crystal & symmetry & method & energy of formation [eV/atom] \\
\hline
LiMnF$_{3}$ & #1 & r²SCAN & -2.96 \\
ordered Sr$_{0.75}$Ca$_{0.25}$O & #65 & r²SCAN+rVV10 & -3.08 \\
Na$_{2}$NiFeO$_{4}$ & #13 & r²SCAN+U & -1.57 \\
Mg$_{2}$MnReO$_{6}$ & #146 & r²SCAN & -2.27 \\